Calculated properties

Q: What does PBEsol on r2SCAN geometries give for an extra Mn atom in amorphous HfSiO4 (charge 0, mean over cells) (remark: not checked against measurements; a learned potential made the glass; a lower path may be missing)?
A: The migration barrier over 10 Å from the lowest-energy site is 1.84 eV.

Q: What does r2SCAN+rVV10 on r2SCAN geometries give for an Ga atom inserted into amorphous SiBCN containing 8% H (charge +1, mean over cells) (remark: not checked against measurements; the glass is a bond-switching model; the guest binds to a flaw of the glass in some cells)?
A: The migration barrier over 10 Å from the lowest-energy site is 1.83 eV.

Q: What does r2SCAN+rVV10 on r2SCAN geometries give for a single Ir interstitial in densified amorphous SiO₂ (charge 0, mean over cells) (remark: not checked against measurements; the glass is a bond-switching model)?
A: The migration barrier over 10 Å from the lowest-energy site is 2.04 eV.

Task: estimate the DFT-r2SCAN result for an additional silver atom in an amorphous Si-rich SiN:H matrix with 13 atomic percent hydrogen (charge +1, mean over cells) (remark: not checked against measurements; the glass is a bond-switching model; a lower path may be missing).
Answer: migration barrier over 10 Å from the lowest-energy site 1.94 eV

Task: estimate the HSE06 on r2SCAN geometries result for Rh interstitial in a-La₂O₃ (charge +1, mean over cells) (remark: not checked against measurements; a learned potential made the glass; a lower path may be missing; the glass settles at the lowest site, which raises the barrier; an electronic state is unsure).
Answer: migration barrier over 10 Å from the lowest-energy site 2.84 eV

Task: estimate the DFT-r2SCAN result for Hf interstitial in a-Si₃N₄ (charge 0, mean over cells) (remark: not checked against measurements; a learned potential made the glass; the guest binds to a flaw of the glass in some cells; a lower path may be missing).
Answer: migration barrier over 10 Å from the lowest-energy site 5.84 eV

Task: estimate the r2SCAN+rVV10 on r2SCAN geometries result for one Ge interstitial in phosphorus-doped silica glass with one P per eight Si (charge 0, mean over cells) (remark: not checked against measurements; the glass is a bond-switching model; a lower path may be missing).
Answer: migration barrier over 10 Å from the lowest-energy site 2.45 eV

Q: What does HSE06 on r2SCAN geometries give for an interstitial Y atom in sp²-bonded a-BN (charge +1, mean over cells) (remark: not checked against measurements; the glass is a bond-switching model; may be too low, as a lower state was found; a lower path may be missing; the glass settles at the lowest site, which raises the barrier)?
A: The migration barrier over 10 Å from the lowest-energy site is 3.99 eV.

Q: What does PBEsol on r2SCAN geometries give for an extra Pd atom in hydrogenated amorphous silicon nitride (SiN:H) with 20% H (charge 0, mean over cells) (remark: not checked against measurements; the glass is a bond-switching model; the guest binds to a flaw of the glass in some cells)?
A: The migration barrier over 10 Å from the lowest-energy site is 1.53 eV.

Task: estimate the r2SCAN+rVV10 on r2SCAN geometries result for La interstitial in hydrogenated amorphous silicon carbonitride (a-SiCN:H, 21 at.% H) (charge +1, mean over cells) (remark: not checked against measurements; the glass is a bond-switching model; the guest binds to a flaw of the glass in some cells; a lower path may be missing; the glass settles at the lowest site, which raises the barrier).
Answer: migration barrier over 10 Å from the lowest-energy site 4.21 eV

Q: What does PBEsol on r2SCAN geometries give for an extra Rh atom in amorphous GeSe (charge 0, mean over cells) (remark: not checked against measurements; a learned potential made the glass; charge or spin leaves the guest in some cells)?
A: The migration barrier over 10 Å from the lowest-energy site is 1.58 eV.

Q: What does DD-PBE0 on r2SCAN geometries give for V interstitial in a-Si₃N₄ (charge 0, mean over cells) (remark: not checked against measurements; a learned potential made the glass; the guest binds to a flaw of the glass in some cells; a lower path may be missing)?
A: The migration barrier over 10 Å from the lowest-energy site is 3.74 eV.

Task: estimate the DD-PBE0 on r2SCAN geometries result for Mo_i in a-SiN:H ([H] = 20 at.%) (charge 0, mean over cells) (remark: not checked against measurements; the glass is a bond-switching model; a lower path may be missing; the glass settles at the lowest site, which raises the barrier; may be too low, as a lower state was found).
Answer: migration barrier over 10 Å from the lowest-energy site 3.29 eV

Task: estimate the DFT-r2SCAN result for an extra Co atom in amorphous AlN (charge +1, mean over cells) (remark: not checked against measurements; a learned potential made the glass; a saddle is unconfirmed).
Answer: migration barrier over 10 Å from the lowest-energy site 2.62 eV

Q: What does DD-PBE0 on r2SCAN geometries give for an extra Mo atom in amorphous MgAl2O4 (charge +3, mean over cells) (remark: not checked against measurements; a learned potential made the glass)?
A: The migration barrier over 10 Å from the lowest-energy site is 3.22 eV.

Task: estimate the PBEsol on r2SCAN geometries result for an extra Mo atom in amorphous GeO2 (charge 0, mean over cells) (remark: not checked against measurements; a learned potential made the glass; a saddle is unconfirmed; a lower path may be missing).
Answer: migration barrier over 10 Å from the lowest-energy site 3.76 eV

Q: What does PBEsol on r2SCAN geometries give for Mo interstitial in a-Ta₃N₅ (charge 0, mean over cells) (remark: not checked against measurements; a learned potential made the glass; charge or spin leaves the guest in some cells; a saddle is unconfirmed)?
A: The migration barrier over 10 Å from the lowest-energy site is 3.62 eV.

Task: estimate the HSE06 on r2SCAN geometries result for Ca interstitial in a-Zr₂Al₂O₇ (charge +2, mean over cells) (remark: not checked against measurements; a learned potential made the glass; a lower path may be missing).
Answer: migration barrier over 10 Å from the lowest-energy site 4.28 eV

Task: estimate the DD-PBE0 on r2SCAN geometries result for one additional Ag atom in an H-free amorphous SiOC network with 9% C (charge 0, mean over cells) (remark: not checked against measurements; the glass is a bond-switching model; a lower path may be missing).
Answer: migration barrier over 10 Å from the lowest-energy site 0.99 eV

Q: What does DFT-r2SCAN give for Ti interstitial in a-HfO₂ (charge +4, mean over cells) (remark: not checked against measurements; a learned potential made the glass; a saddle is unconfirmed; a lower path may be missing; may be too low, as a lower state was found)?
A: The migration barrier over 10 Å from the lowest-energy site is 3.86 eV.

Q: What does DFT-r2SCAN give for an extra Ni atom in borosilicate glass with four B to 15 Si (charge +1, mean over cells) (remark: not checked against measurements; the glass is a bond-switching model)?
A: The migration barrier over 10 Å from the lowest-energy site is 0.76 eV.

Q: What does r2SCAN+rVV10 on r2SCAN geometries give for an interstitial Ag impurity in carbon-doped silicon oxide (SiCOH) with 2 CH3 per 3 Si (charge +1, mean over cells) (remark: not checked against measurements; the glass is a bond-switching model)?
A: The migration barrier over 10 Å from the lowest-energy site is 0.75 eV.

Q: What does HSE06 on r2SCAN geometries give for an interstitial W impurity in carbon-doped silicon oxide (SiCOH) with 2 CH3 per 3 Si (charge +1, mean over cells) (remark: not checked against measurements; the glass is a bond-switching model; a saddle is unconfirmed; a lower path may be missing)?
A: The migration barrier over 10 Å from the lowest-energy site is 3.26 eV.

Q: What does r2SCAN+rVV10 on r2SCAN geometries give for Al interstitial in a-La₂Hf₂O₇ (charge +3, mean over cells) (remark: not checked against measurements; a learned potential made the glass; a lower path may be missing)?
A: The migration barrier over 10 Å from the lowest-energy site is 3.12 eV.

Task: estimate the PBEsol on r2SCAN geometries result for Al interstitial in a-Si₄O₅N₂ (charge 0, mean over cells) (remark: not checked against measurements; a learned potential made the glass; charge or spin leaves the guest in some cells; a lower path may be missing).
Answer: migration barrier over 10 Å from the lowest-energy site 2.75 eV

Task: estimate the DD-PBE0 on r2SCAN geometries result for Sn interstitial in a-In₂O₃ (charge +4, mean over cells) (remark: not checked against measurements; a learned potential made the glass; a lower path may be missing).
Answer: migration barrier over 10 Å from the lowest-energy site 3.47 eV